{"formula": "yttrium scandium gallium nitride (YSc2Ga2N5)", "sg": "Imm2, #44", "case": "+1.6% [001] uniaxial strain", "xc": "PBE0", "calculated lowest direct bandgap [eV]": 2.767}
{"formula": "Zn3SeTe2", "sg": "I-4m2, #119", "xc": "DFT (LDA)", "calculated lowest direct bandgap [eV]": 0.909}
{"formula": "W3MoS2Se6", "sg": "P3m1, #156", "xc": "rev-vdW-DF2", "calculated lowest direct bandgap [eV]": 1.227}
{"formula": "tungsten molybdenum telluride (WMoTe4)", "sg": "Cm, #8", "case": "+1.6% [010] uniaxial strain", "xc": "GLLB-SC", "calculated lowest direct bandgap [eV]": 1.395}
{"formula": "copper bromide (CuBr)", "case": "freestanding sheet, cell parameters taken from CuI", "xc": "rSCAN", "calculated lowest direct bandgap [eV]": 1.941}
{"formula": "BaPb2C2O6F2", "sg": "R-3m, #166", "case": "(10-10) plane strained biaxially by -1.5%", "xc": "HSE06@PBE", "calculated lowest direct bandgap [eV]": 5.275}
{"formula": "MoSTe", "sg": "R3m, #160", "xc": "DFT (LDA)", "calculated lowest direct bandgap [eV]": 1.239}
{"formula": "aluminum gallium phosphide (Al3GaP4)", "sg": "P-43m, #215", "case": "ε_biax = +1.6% in the (111) plane, all other strains zero", "xc": "HSE06@PBE", "calculated lowest direct bandgap [eV]": 2.267}
{"formula": "CdZn3Se3Te", "sg": "Pmm2, #25", "case": "strained +5.4% in shear between [010] and [100]", "xc": "DFT (LDA)", "calculated lowest direct bandgap [eV]": 0.398}
{"formula": "Ge2N2O", "sg": "Cmc21", "case": "+1% uniaxial strain along [010]", "xc": "HSE06@PBE", "calculated lowest direct bandgap [eV]": 4.235}
{"formula": "barium hafnium titanium oxide (Ba3HfTi2O9)", "sg": "Amm2, #38", "xc": "DFT-PBEsol", "calculated lowest direct bandgap [eV]": 2.839}
{"formula": "gallium aluminum arsenide (GaAl3As4)", "sg": "Amm2, #38", "case": "+1.5% [100] uniaxial strain", "measured": "unstrained Ga0.25Al0.75As (alloy, F-43m): smallest direct gap 2.42 eV (300 K, Schottky barrier photoresponse)", "xc": "DFT-PBEsol", "calculated lowest direct bandgap [eV]": 0.962}
{"formula": "tungsten molybdenum sulfide (WMoS4)", "sg": "P-6m2, #187", "case": "+1% [11-20] uniaxial strain", "measured": "unstrained Mo0.5W0.5S2 (alloy, P63/mmc): smallest direct gap 1.86 eV (300 K, A exciton transition energy, exciton binding not added)", "xc": "GFN1-xTB (tight binding)", "remark": "doubtful: it relaxed to a cell whose proportions differ from the given one's by over 8%", "calculated lowest direct bandgap [eV]": 1.077}
{"formula": "LiBS2", "sg": "R3m", "case": "at 6 GPa", "xc": "PBE0@PBE", "calculated lowest direct bandgap [eV]": 3.159}
{"formula": "lead barium zirconium oxide (PbBaZr2O6)", "sg": "P4/mmm, #123", "case": "-1% [100] uniaxial strain", "xc": "DFT-HSE06", "calculated lowest direct bandgap [eV]": 4.778}
{"formula": "BiSb3Se3Te3", "sg": "R3m", "case": "+0.8% uniaxial strain along [100]", "xc": "B3LYP", "calculated lowest direct bandgap [eV]": 0.926}
{"formula": "Al3NP2", "sg": "C222, #21", "case": "+2% [100] uniaxial strain", "xc": "PBE+D3", "remark": "doubtful: the gap is so narrow that the bands may be crossed or inverted", "calculated lowest direct bandgap [eV]": 0.423}
{"formula": "hafnium zirconium selenide (HfZrSe4)", "sg": "P-3m1, #164", "case": "(0001) plane strained biaxially by +2%", "xc": "GW (G₀W₀@PBE)", "calculated lowest direct bandgap [eV]": 1.617}
{"formula": "scandium yttrium aluminum oxide (ScYAl2O6)", "sg": "I-42m, #121", "case": "under 5 GPa", "xc": "DFT-r2SCAN", "calculated lowest direct bandgap [eV]": 3.539}
{"formula": "BaSrZr2O6", "sg": "P4/mmm", "case": "+3.6% biaxial strain in the (001) plane", "xc": "BLYP", "calculated lowest direct bandgap [eV]": 3.355}
{"formula": "perovskite-type RbNbO3", "sg": "Amm2, #38", "case": "-1.2% [001] uniaxial strain", "xc": "DFT-r2SCAN", "calculated lowest direct bandgap [eV]": 3.299}
{"formula": "Al5PAs4", "sg": "R3m, #160", "case": "cell parameters taken from Ga5PAs4", "xc": "DFT (LDA)", "calculated lowest direct bandgap [eV]": 1.972}
{"formula": "tin oxide (SnO2)", "sg": "P6222, #180", "measured": "SnO2 (P42/mnm): band gap 3.5 eV (n-type electrode)", "xc": "RPBE", "calculated lowest direct bandgap [eV]": 2.158}
{"formula": "Cd4SSeTe2", "sg": "Pm", "case": "at 1 GPa", "xc": "DFT-PBEsol", "remark": "doubtful: the gap is so narrow that the bands may be crossed or inverted", "calculated lowest direct bandgap [eV]": 0.098}